Tl2CdNiF6 in Fm-3m; r²SCAN+U; splitting between the top valence band and the next same-spin band: 0.00 eV
EuBa₃Br₈ in I4/mmm; r²SCAN+rVV10; splitting between the top valence band and the next same-spin band: 0.03 eV
PtCs₄As₂ in R3̄m; r²SCAN+rVV10; splitting between the top valence band and the next same-spin band: 0.02 eV
RbCaNpCl6 in P-31c; r²SCAN+rVV10; splitting between the top valence band and the next same-spin band: 0.00 eV; E_VBM − E_VBM(opposite spin): 2.99 eV
CuCo2F6 in P42/mnm; r²SCAN+U; splitting between the top valence band and the next same-spin band: 0.14 eV
RuBaF₆ in R3̄m; r²SCAN; splitting between the top valence band and the next same-spin band: 0.72 eV
NpOI in P4/nmm; r²SCAN+rVV10; splitting between the top valence band and the next same-spin band: 0.00 eV
W₂AlNiO₈ in P1; r²SCAN+U; splitting between the top valence band and the next same-spin band: 0.03 eV
Mn₃CdBr₈ in R3̄m; r²SCAN+U+rVV10; splitting between the top valence band and the next same-spin band: 0.00 eV
VPdF₆ in P1̄; r²SCAN+U; splitting between the top valence band and the next same-spin band: 0.40 eV
CuVP₂O₈ in P2₁/m; r²SCAN; splitting between the top valence band and the next same-spin band: 0.00 eV
ZrPuAcO₆ in P3̄1c; r²SCAN; splitting between the top valence band and the next same-spin band: 0.00 eV
Cs2K4Cu2O5 in C2/m; r²SCAN; splitting between the top valence band and the next same-spin band: 0.30 eV
Cu₂YTlF₈ in I422; r²SCAN; splitting between the top valence band and the next same-spin band: 0.00 eV
Ti₂Cu₂La₂Ra₂O₁₁ in P4/mmm; r²SCAN; splitting between the top valence band and the next same-spin band: 0.00 eV
TiCoFrOF₅ in Imma; r²SCAN+U; splitting between the top valence band and the next same-spin band: 0.00 eV
Li3NiOF3 in P4/mmm; r²SCAN+U; splitting between the top valence band and the next same-spin band: 0.78 eV
ordered K₁.₅Li₀.₅NpSe₃ in C2/m; r²SCAN+rVV10; splitting between the top valence band and the next same-spin band: 0.04 eV
AlFeCa₂O₅ in Ima2; r²SCAN+U; splitting between the top valence band and the next same-spin band: 1.05 eV
UAc₂Cs₃S₆ in C2/m; r²SCAN+rVV10; splitting between the top valence band and the next same-spin band: 0.01 eV
GaCoSm₃S₇ in P6₃; r²SCAN; splitting between the top valence band and the next same-spin band: 0.01 eV
Ga2V4O9 in C2/c; r²SCAN+U; splitting between the top valence band and the next same-spin band: 0.00 eV
PuScNa₂S₄ in P2/m; r²SCAN; splitting between the top valence band and the next same-spin band: 0.16 eV
CeCoPa2O8 in P2/m; r²SCAN+U; splitting between the top valence band and the next same-spin band: 0.08 eV